Calculated properties

At the HSE06 on r2SCAN geometries level, a Ga atom (bonded to 4 O at 1.84 to 1.86 Å) in low-density amorphous structure of InGaZnO4 at 5.24 grams per cubic centimetre (defect-free quenched configuration #6) (remark: such values missed their lab check; a learned potential made the glass) shows a ⁷¹Ga QCC (C_Q) of 11.0 MHz.

According to PBEsol on HSE06 geometries, a Mn_i center in Si (charge +1, spin 2, about C3v symmetry, nucleus: Si with 4 Si at 2.34 to 2.35 Å, 4.81 Å from the atom with the most spin, mean of 3 alike) has a Voronoi atomic spin population ρ of 0.024 electrons.

At the r2SCAN+rVV10 level, an inhibitor layer of aniline (bound by aniline → aniline*) on F-terminated amorphous HfO2 (6.7 F nm⁻²) (surface cell area 1.19 nm², 0.8 molecules nm⁻²) (remark: one patch of a glass that a learned potential made; the slab has a lower form) shows a fraction of surface area covered by the molecules' vdW spheres of 0.30, a maximum opening diameter of 8.0 Å and an average elevation of the molecules' outermost atoms above the surface of 3.8 Å.

At the r2SCAN+rVV10 level, a surface O atom (bonded to 2 Al, and to Hf of the adsorbate; level with the adsorbate-free surface's top heavy atom; one of 3 alike) beside the adsorbed product of the step O-H* + (O)2Hf(NEtMe)2* → (O)3Hf(NEtMe)* + HNEtMe (earlier: Hf(NEtMe)4 binds at O-H and loses NEtMe as HNEtMe, then the grafted group loses NEtMe as HNEtMe to another O-H) on α-Al2O3 (0001) (hydroxylated, bridging OH: 15.3 nm⁻²) (adsorption density 0.73 nm⁻²) (remark: the product may have lower forms) shows a d_min(O–Al) of 1.80 Å, a length of the longest oxygen–aluminum bond of 1.92 Å and a bond length between surface O and adsorbate Hf of 1.93 Å.

According to harmonic transition-state theory on rev-vdW-DF2, the reaction Ru(EtCp)(dmpd)* → Ru(CH3C(CH)CHC(CH2)CH3)(EtCp)* + H* on Ru(0001) precovered with 0.6 (EtCp) per nm² (1.59 nm² cell, dmpd: 2,4-dimethylpentadienyl) (remark: this method missed its lab check on clean surfaces' barriers; may be too fast, as any rise to the separated fragments isn't counted) has a log₁₀ of the forward rate constant k_f (s⁻¹) at 200 °C of 10.9, a log₁₀ of the forward rate constant k_f (s⁻¹) at 300 °C of 11.3 and a log₁₀ of the forward rate constant k_f (s⁻¹) at 400 °C of 11.5.

According to transition-state theory on r2SCAN+rVV10, the reaction Ru(tmm)(CO)3 → Ru(tmm)(CO)2* + CO (Ru(tmm)(CO)3 = tricarbonyl(trimethylenemethane)ruthenium) at a full inhibitor layer of butyltrihydroxysilane (bound by Si(nBu)(OH)3 → SiC4H11O3* + H*; 2.8 per nm²) on methylated amorphous SiO2 (a model of SiOCH), with 2.8 Si-CH3 and 1.4 OH per nm² (1.45 nm² cell, gas at 10 Pa) (remark: not checked against measurements; a surface atom is drawn up, over an unknown barrier; an unconfirmed saddle; one patch of a glass that a learned potential made; the slab may have a lower form; with estimated vibrations) has a log10 of the frequency factor for reaction of the adsorbed molecule in s⁻¹ at 250 °C of 13.1 and a base-10 logarithm of the unimolecular rate constant from the adsorbed state in s⁻¹ at 250 °C of -7.5.

At the DFT-PBEsol level, a single Pt adatom on a pseudomorphic Ag monolayer on Pt(111) (remark: the added element's arrangement is assumed) shows a nearest Ag neighbor distance at the minimum-energy binding site of 2.60 Å, an adsorption height at the most stable site, measured from the clean surface's topmost atom of 1.97 Å, a Bader charge at the preferred adsorption site of -0.32 e, an absolute Hirshfeld spin moment of the adatom at its most stable site of 0.00 Bohr magnetons and a ΔE(hcp − fcc) of 0.067 eV.

According to DD-PBE0 on r2SCAN geometries, an extra cesium atom in fluorosilicate glass (SiOF) with F content of 7% (midgap Fermi level) (remark: not checked against measurements; the glass is a bond-switching model) has an energetically favoured charge state of 1 e.

According to PBEsol ΔSCF on r2SCAN+rVV10 geometries, a C atom (bonded to 2 H, C and Al, and to Ir of the surface) of intact adsorbed AlEt3 on bare Ir(111) (coverage 0.98 per nm²) (remark: not checked against measurements; partly dissociated, with a bond stretched by over 18%) has a core-level C 1s binding-energy shift (relative to C bonded to 2 H, C and Al in gaseous AlEt3, after adding the adsorbate-free surface's work function) of 0.26 eV.

According to r2SCAN+rVV10, the reaction N-H* + MoO2(acac)2 → N-MoO2(acac)* + Hacac (MoO2(acac)2 = bis(acetylacetonato)dioxomolybdenum) at a full inhibitor layer of acetic acid (bound by AcOH + NH2* → C2H3O2* + NH3; 4.3 per nm²), less one molecule per cell, on amorphous Si3N4 surface with 4.3 NH2 nm⁻² and 4.3 NH nm⁻² (1.16 nm² supercell) (remark: one patch of a glass that a learned potential made; the slab has a lower form) has a d(H–O) of the reacting pair at the TS of 1.21 Å, a d(Mo–N) of the reacting pair at the TS of 2.06 Å, a d(N–H) of the reacting pair at the TS of 1.32 Å, a shorter reacting Mo-O distance at the transition state of 2.25 Å and a longer of the two reacting Mo-O distances at the TS of 3.30 Å.

At the harmonic transition-state theory on RPBE//rev-vdW-DF2 level, N2H4* → NH2NH* + H* on Mo(110) precovered with 12.5 NH/nm² (surface cell area 1.12 nm²) (remark: the barrier may be too high, as the path starts above the reactants' lowest state; any barrier to entering the layer is left out) shows a decadic logarithm of the reactive sticking coefficient at 300 °C in the absence of blocking by the layer of -16.7.

At the rev-vdW-DF2 level, CN(ads) on IrAl(110), mixed Al–Ir termination (surface cell area 1.02 nm²) (remark: not checked against measurements) shows an adsorbate formation energy, averaged over all adsorbates at 1.0/nm², with respect to CH4(g), NH3(g) and H2(g) of 2.17 eV, an adsorbate formation energy, averaged over all adsorbates at 2.0/nm², with respect to CH4(g), NH3(g) and H2(g) of 2.14 eV, an adsorbate formation energy, averaged over all adsorbates at 2.9/nm², with respect to CH4(g), NH3(g) and H2(g) of 2.11 eV, an adsorbate formation energy, averaged over all adsorbates at 3.9/nm², with respect to CH4(g), NH3(g) and H2(g) of 2.11 eV, an adsorbate formation energy, averaged over all adsorbates at 5.9/nm², with respect to CH4(g), NH3(g) and H2(g) of 2.19 eV and an adsorbate formation energy, averaged over all adsorbates at 6.8/nm², with respect to CH4(g), NH3(g) and H2(g) of 2.27 eV.

According to LAK with a full core hole on r2SCAN geometries, an O atom (neighbours Zn at 1.91 Å (which has 3 O), Zn at 1.96 Å (5 O), In at 2.08 Å (4 O); 2.77 Å from the defect) at an O vacancy (charge 0; the missing O was bonded to 1 In, 1 Ga and 2 Zn; nearest metals Ga at 1.7 Å, Zn at 1.7 Å, Zn at 1.9 Å, In at 2.8 Å and Ga at 3.5 Å) in amorphous 1:3:6 indium-gallium-zinc oxide (remark: such values missed their lab check; a learned potential made the glass) has an O K-edge NEXAFS onset shift referenced to the same atom without the defect of -0.38 eV and a defect-induced shift of the same atom's O K-edge absorption centroid of 0.26 eV.

According to PBE0-D3(BJ)//ωB97X-D3(BJ), S-atom loss on electron ionization of gaseous MnS2 (products: MnS⁺ + S + 2 e⁻) (remark: not checked against measurements) has a thermodynamic energy threshold E_thr at 0 K of 10.99 eV.

At the scalar-relativistic r2SCAN level, a pair of neutral B and Ag atoms in vacuum (stationary Ag atom bombarded by B at the stated lab energy, classical treatment, repulsive wall only, lowest state found) (remark: not checked against measurements) shows a nuclear stopping cross section at 110 eV of 42.9 eV Å², a nuclear stopping cross section at 330 eV of 76.0 eV Å², a nuclear stopping cross section at 1100 eV of 117 eV Å² and a nuclear stopping cross section at 3301 eV of 151 eV Å².

According to r2SCAN+rVV10 on rescaled rev-vdW-DF2 geometries, inward migration of atomic oxygen at the (110) surface of copper (O areal density 1.8 nm⁻², from the energetically preferred site in the top 2.15 Å to that 2.15–4.3 Å below the surface) has a zero-point-exclusive overall barrier height of 0.76 eV.

At the harmonic transition-state theory on r2SCAN+rVV10//rev-vdW-DF2 level, the reaction Co(tmeda)* → Co* + tmeda* on Al/Co-terminated CoAl(110) (tmeda: tetramethylethylenediamine) (remark: the same calculation in rev-vdW-DF2 missed its lab check on barriers; the energy of spin polarization is rev-vdW-DF2's; the program warned about an electronic state; no saddle was found on the path; the slab's lower magnetic state isn't used) shows a log₁₀ of the forward rate constant k_f (s⁻¹) at 200 °C of -4.5, a log₁₀ of the forward rate constant k_f (s⁻¹) at 300 °C of -1.3, a log₁₀ of the forward rate constant k_f (s⁻¹) at 400 °C of 1.0 and a log₁₀(k_−1/s⁻¹), reverse step, per site with θ = 1 for each reacting adsorbate, T = 300 °C of 9.6.

According to ωB97M-V//r2SCAN+rVV10, SiH2(NHtBu)2 adsorbed on fluorinated monoclinic ZrO2(-111), with 18.0 F per nm² (undissociated, 0.75 molecules/nm²) (remark: not checked against measurements; the surface is metastable, as it has a lower form; a bond of the surface opens) has a ΔE_ads (negative means binding) of -1.13 eV.

At the PBEsol + non-self-consistent spin-orbit coupling on rescaled r2SCAN geometries level, a freestanding 0.67 nm thick membrane with (110) surface orientation, made of W (space group Im-3m) (at 300 K, for charge transport in the [001] direction in a slab of 3 atomic planes) (remark: not checked against measurements) shows a Sharvin conductance per unit width of 11.3 G₀/nm, a ballistic conductance per unit cross-sectional area of 1.31 ×10¹⁵ S/m², a ratio of ballistic conductance per cross-sectional area to that of the bulk of 1.47 and a conductivity relative to bulk at the same constant relaxation time of 1.06.

According to ωB97X-D3(BJ), the transition state of the gas-phase reaction C6H5NH2 + SiF(OSiH3)3 → HF + Si(OSiH3)3(NHC6H5) (singlet path; second reactant: a molecular model of a fluoride; surface modeled: silica) has a d(Si–N) of the forming bond of 1.86 Å and a Mayer bond order of the forming Si-N bond of 0.83.

At the rev-vdW-DF2 level, the reaction CH3C(CH2)(CH3)N* → CH3C(CH2)CH3* + N* on Si-terminated tetragonal MoSi2(112) (remark: this method missed its lab check; the surface itself rearranges) shows an activation energy from the adsorbed reactant of 0.80 eV.

At the r2SCAN+rVV10//rev-vdW-DF2 level, ZrCl2 adsorbed on Si-terminated ZrSi2(021) (axes c < a < b) (remark: the same calculation in rev-vdW-DF2 missed its lab check) shows a formation energy, ΔE_form, using solid Zr, HCl gas and H2 gas as references of -4.77 eV.

According to DFT-PBEsol, a perovskite SrTiO3 supercell of 8 formula units with 1 Ti replaced by Ga and another 1 by Nb (lowest-energy configuration found, zero stress, space group P1, pseudocubic axes with a ≤ b ≤ c) (remark: the same calculation in r2SCAN+rVV10 missed its lab check; the cell is polar, so this may be a frozen ferroelectric's response; omits the quantum motion that keeps real SrTiO3 non-polar) has a soft-mode wavenumber along a of 113 cm^-1, a soft-mode frequency along the b axis of 116 cm^-1, a frequency of the soft mode polarized along c of 28 cm^-1, a soft-mode share of the a-axis lattice permittivity of 0.20, a Δε_soft/ε_ion along b of 0.39 and a fractional soft-mode contribution to ε_ion along c of 0.18.

According to DFT-r2SCAN, the (Va_Ti–Cr_Ti) defect complex in C54-Si2Ti (at the energy minimum of the migration path) (remark: a rival form or path lies close; not checked against measurements) has an Ω_rel of -11.5 Å^3.

According to r2SCAN+rVV10, tetragonal P42/nmc Hf0.5Zr0.5O2 with Al substituting 12.5% of the cation sites and charge-compensating vacancies on 3.12% of the O sites (in-plane lattice fixed to the polar phase's (111) plane at +2% biaxial strain, most stable orientation of this phase, one Hf14Zr14Al4O62 special quasirandom structure) (remark: the tetragonal cell is distorted, and is tetragonal only on average) has a mean Born dynamical charge of Al of 3.20 e, a mean Born dynamical charge of Hf of 5.12 e, a mean Born dynamical charge of Zr of 5.25 e and a mean Born dynamical charge of O of -2.55 e.

According to r2SCAN + Boltzmann transport with a constant mean free path, MgZn2-type Ag2K (cell and coordinates from the r²SCAN meta-GGA) (remark: not checked against measurements) has a three-axis average of the transverse orbital MR at a field-mean free path product of 100 T nm of 1.0 %, a three-axis average of the transverse orbital MR at a field-mean free path product of 1000 T nm of 34 %, an orbital contribution to the longitudinal magnetoresistance at Bλ = 100 T nm, averaged over x, y and z of 0.30 % and an orbital contribution to the longitudinal magnetoresistance at Bλ = 1000 T nm, averaged over x, y and z of 8.4 %.